When CdHg5S4Te2 (#156) (ε_[11-20] = +1%, uniaxial) is calculated with HSE06, the calculated band gap E_g is 0.00 eV.
When Na3BiS4 (I-43m) is calculated with PET-MAD-S 1.6+D3(BJ) (machine-learned potential), the softest optical mode frequency at q = 0 (negative if unstable) is 59.98 cm^-1.
We ran HSE06 on Au2Cu2SnIn (#107) (remark: without LO-TO splitting) and found that its maximum zone-center phonon frequency (no LO-TO splitting) is 171 cm^-1.
When Mg3ZnGe2O8 (#166) is calculated with HLE16 (remark: doubtful), the harmonic mean of the directional hole effective masses is 1.813 m_0.
When Sc3Zn (I4/mmm) is calculated with PBEsol, the mass per unit volume is 4.080 g cm⁻³, the mean NN distance is 3.037 Å, the unit-cell edge length a is 4.295 Å, the unit-cell parameter c is 8.836 Å and the mean distance between the zinc site and the 12 closest atoms is 3.066 Å.
When MgHg2ZnTe4 (#156) (+1.12% shear deformation between [11-20] and [0001]) is calculated with evGW0@r2SCAN, the calculated band gap E_g is 0.89 eV.
We ran CHGNet 0.3.0 (machine-learned potential) on Cs2MoOBr5 (#107) ((001) biaxial strain, ε = +3%) and found that its strain energy E_s is 1.438 meV atom⁻¹ and its mean in-plane stress (negative in compression) is 0.194 GPa.
When CdAgBi (#186) is calculated with PBEsol, the softest optical mode frequency at q = 0 (negative if unstable) is 36.34 cm^-1.
We ran r²SCAN on K3AlGa2Sb3H3 (Cm) and found that its calculated band gap E_g is 1.60 eV.
We ran HSE06 on LiPdH (#123) and found that its volume is 10.1 Å^3/atom.
We ran rVV10 on CaMgVI6 (#149) (remark: without LO-TO splitting) and found that its maximum zone-center phonon frequency (no LO-TO splitting) is 217 cm^-1.
We ran EAM (force field) on PtAl7 (#2) and found that its shear modulus (VRH average) is 42.75 GPa, its polycrystalline Young's modulus (Hill) is 112.4 GPa, its Poisson's ratio (Voigt–Reuss–Hill average) is 0.315, its isotropic aggregate V_P is 5.586 km s⁻¹, its transverse acoustic velocity v_T in polycrystalline form is 2.902 km s⁻¹ and its θ_D^el is 386.2 K.